Calculated properties

Compound & Space group & Case & Method & Remark & Result & lab value \\
\hline
rock-salt LaSb & Fm-3m & - & HSEsol & - & computed energy band gap 0.00 eV & band gap = 0 eV (NaCl type, a metal, no gap) \\
tetragonal BaFe2As2 & I4/mmm & +1% uniaxial strain along [110] & DFT-PBE & doubtful & ⟨ε$_{⊥}$⟩ -0.307 % & - \\
Ti$_{3}$C$_{2}$Ge & No. 194 & +0.75% biaxial strain in the (0001) plane & DFT-PBEsol & - & ε$_{zz}$ (z normal to the (0001) plane) -0.418 % & - \\
AuCoB$_{2}$ & No. 38 & - & DFT-PBEsol & doubtful & c-axis length 8.379 Å & - \\
AlGa$_{5}$N$_{6}$ & No. 146 & -2.4% biaxial strain in the (0001) plane & DFT-r2SCAN & - & m$_{e}$* 0.22 mₑ & - \\
Hg8SSe4Te3 & P3m1 & - & DFT (LDA) & - & computed energy band gap 0.00 eV & - \\
RuMnAs & No. 189 & +3% biaxial strain in the (0001) plane, other dimensions held & DFT-PBEsol & - & magnetic moment per atom 1.35 Bohr magnetons per atom & unstrained RuMnAs (Fe2P type, P-62m): saturation moment per atom = 1.3 μB \\
CrTaN$_{2}$ & No. 174 & - & SevenNet-0 (machine-learned potential) & - & K$_{0}$ 168 GPa & - \\
spinel silicon nitride & - & - & DFT-PBEsol & - & minimum optical phonon frequency ω$_{min}$ at the Γ point (imaginary modes negative) 309.2 cm⁻¹; mean clamped-ion dielectric constant 5.314; direction-averaged n(0) 2.305; extraordinary minus ordinary refractive index 0.000 & Si3N4 (amorphous): electronic permittivity = 3.8, refractive index = 2.05 (infrared) \\
MoSTe & No. 160 & - & PBE+D3(BJ) & without LO-TO splitting & maximum zone-center phonon frequency (no LO-TO splitting) 414 cm⁻¹ & - \\
Mo$_{2}$W$_{2}$Se$_{3}$Te$_{5}$ & No. 6 & - & rev-vdW-DF2 & - & electronic density of states near the Fermi level (within about 0.4 eV) 0.304 states/eV per atom & - \\
Cd5HgTe6 & P3m1 & - & PET-OMat-S (machine-learned potential) & - & volume 36.5 Å^3/atom & - \\
Mn$_{2}$S$_{3}$O$_{8}$ & No. 15 & - & DFT-r2SCAN & - & maximum site-projected spin moment 4.580 μB & - \\
MnZn$_{6}$O$_{8}$ & No. 225 & - & DFT-PBE & - & m$_{e}$* 0.24 mₑ & - \\
AgCsO & No. 139 & on the lattice of RbAgO & DFT-r2SCAN & - & m$_{e}$* 0.38 mₑ & - \\
TiCs$_{4}$GeCl$_{12}$ & No. 166 & - & PET-OMat-S (machine-learned potential) & without LO-TO splitting & maximum zone-center phonon frequency (no LO-TO splitting) 340 cm⁻¹ & - \\
ferroelectric orthorhombic zirconia & - & -3.6% biaxial strain in the (100) plane, other dimensions held & PET-OMat-S (machine-learned potential) & - & energy relative to the unstrained structure 43.98 meV/atom; average in-plane normal stress (+ tensile, − compressive) -16.76 GPa & - \\
ordered W$_{0.375}$Mo$_{0.625}$N & No. 8 & +2% biaxial strain in the (001) plane & DFT-PBE & - & electronic density of states near the Fermi level (within about 0.4 eV) 0.377 states/eV per atom & - \\
LiFeNb2O6 & Pmm2 & at 8 GPa & DFT-r2SCAN & - & volume 10.9 Å^3/atom & - \\
ordered Hf$_{0.75}$Ti$_{0.25}$S$_{2}$ & - & isolated sheet & DFT-PBEsol & - & m$_{e}$* 0.50 mₑ & - \\
Al$_{12}$Zr$_{3}$Sc & No. 99 & - & DFT-PBE & - & mass per unit volume 3.810 g/cm^3; nearest-neighbor distance averaged over all atoms 2.847 Å; length of lattice vector a 4.024 Å; c-axis length 17.29 Å; average nearest-neighbor distance at the 12-coordinate Zr site 2.921 Å & - \\
NbTaS$_{2}$Se$_{2}$ & No. 187 & on the lattice of TaReS2Se2 & PBE+D3(BJ) & - & nearest-neighbor distance averaged over all atoms 2.522 Å; average nearest-neighbor distance at the 6-coordinate Nb site 2.468 Å & - \\
ScGaO3 & C2/m & -3% uniaxial strain along [100] & DFT-PBEsol & - & energy relative to the unstrained structure 5.143 meV/atom; uniaxial stress (tension positive) -4.279 GPa & - \\
SbNbTe$_{4}$ & No. 187 & - & r2SCAN+rVV10 & - & electronic density of states near the Fermi level (within about 0.2 eV) 0.782 states/eV per atom & - \\
ordered SnS$_{0.5}$Se$_{0.5}$ & No. 123 & on the lattice of Cd2SSe & SevenNet-l3i5 (machine-learned potential) & - & K$_{0}$ 95 GPa & - \\
Al$_{4}$PAs$_{2}$Sb & No. 25 & +0.8% uniaxial strain along [100] & GFN1-xTB (tight binding) & - & volume 22.3 Å^3/atom & - \\
GeSSe & - & sheet, +1.6% biaxial strain in its plane & DFT-PBE & doubtful & electron affinity χ 5.75 eV & - \\
NbCrSe$_{4}$ & - & isolated sheet & optB86b-vdW & - & magnetic moment per atom 0.42 Bohr magnetons per atom & - \\
ordered AgI$_{0.5}$Br$_{0.5}$ & No. 123 & - & DFT-PBE & - & mass per unit volume 6.472 g/cm^3; nearest-neighbor distance averaged over all atoms 2.972 Å & - \\
Mo$_{2}$NbTaP$_{4}$ & No. 44 & +1.6% biaxial strain in the (100) plane & PET-OMat-S (machine-learned potential) & - & volume 15.5 Å^3/atom & - \\
Li2TaNbO6 & R3 & -0.8% uniaxial strain along [0001] & DFT-PBE & - & hole effective mass (harmonic mean over directions) 1.998 mₑ; energy relative to the unstrained structure 0.503 meV/atom; uniaxial stress (tension positive) -1.613 GPa & - \\
Cu$_{3}$Mn$_{4}$PrO$_{12}$ & No. 204 & - & PBE+U & - & length of lattice vector a 7.468 Å & - \\